triclinic Fe(H3PO4)2(H2PO4)2 [P-1, no. 2]
functional: HSE
calculated minimum direct band gap: 4.42 eV

monoclinic Li2CuH3 [C2/c, no. 15]
functional: HSE
calculated minimum direct band gap: 3.09 eV
calculated fundamental gap including spin–orbit effects: 2.76 eV

orthorhombic Pb2MgPuO8 [Cmmm, no. 65]
functional: HSE
calculated minimum direct band gap: 2.79 eV

Cu3Mn3O8 [P4332]
functional: HSE
calculated minimum direct band gap: 0.72 eV

hexagonal Li2Ca2BiSb [P-6m2, no. 187]
functional: r2SCAN+rVV10
calculated minimum direct band gap: 1.22 eV
calculated fundamental gap including spin–orbit effects: 0.28 eV

Cs2PuCl6 [P-3m1]
functional: HSE
calculated minimum direct band gap: 2.71 eV

monoclinic EuYGe2O7 [C2, no. 5]
functional: HSE
calculated minimum direct band gap: 3.60 eV

orthorhombic RbSmHgTe3 [Cmcm, no. 63]
functional: r2SCAN+rVV10
remark: 4f levels left out
calculated minimum direct band gap: 1.22 eV
calculated fundamental gap including spin–orbit effects: 0.99 eV
calculated Eg^dir (with SOC): 0.99 eV

triclinic C15H12ClFN2O5 [P-1, no. 2]
functional: HSE
calculated minimum direct band gap: 3.09 eV
calculated fundamental gap including spin–orbit effects: 3.09 eV

orthorhombic La2CuAlS5 [Cmc21, no. 36]
functional: HSE
calculated minimum direct band gap: 2.10 eV
calculated fundamental gap including spin–orbit effects: 1.86 eV

orthorhombic Fr4AuBr3 [Cmmm, no. 65]
functional: r2SCAN+rVV10
calculated minimum direct band gap: 3.52 eV
calculated fundamental gap including spin–orbit effects: 3.27 eV
calculated Eg^dir (with SOC): 3.43 eV

K4NaAuP2 [P63/mmc]
functional: r2SCAN+rVV10
calculated minimum direct band gap: 0.93 eV
calculated fundamental gap including spin–orbit effects: 0.86 eV

tetragonal Cs2PtBrCl5 [I4mm, no. 107]
functional: HSE
calculated minimum direct band gap: 3.00 eV
calculated fundamental gap including spin–orbit effects: 2.82 eV
calculated Eg^dir (with SOC): 2.83 eV

Cs4ThO4 [C2/m]
functional: HSE
calculated minimum direct band gap: 3.43 eV
calculated fundamental gap including spin–orbit effects: 3.01 eV
calculated Eg^dir (with SOC): 3.26 eV

RbFe(SeO4)2 [P321]
functional: HSE
calculated minimum direct band gap: 3.68 eV

orthorhombic Mg2OsH4 [Cmcm, no. 63]
functional: HSE
calculated minimum direct band gap: 3.01 eV
calculated fundamental gap including spin–orbit effects: 2.22 eV
calculated Eg^dir (with SOC): 2.79 eV